Simulation summary

crystal, symmetry, system, functional, shortest interatomic distance from Mo in the bulk crystal (charge state 0) [Å], "net charge on the molybdenum atom from Löwdin population analysis, for the bulk defect with total charge 0 [e]", "Hirshfeld μ(Mo), bulk site, charge state 0 [Bohr magnetons]", relaxation volume Ω_rel in the bulk for charge state 0 [Å3]
Si, "Fd-3m, cubic", "Mo dopant on the Si lattice site at the Shockley partial with 90° between its line and Burgers vector, Burgers vector 1/6⟨112⟩, line along ⟨110⟩, glide plane (111), core structure: glide set, with the double-period reconstruction, one defect per 15.4 Å of line", r2SCAN, 2.45, 0.42, 1.62, 5.9